Calculated properties

Ge3Si (P-4m2), at 2 GPa
functional: Tersoff (force field)
volume: 21.4 Å^3/atom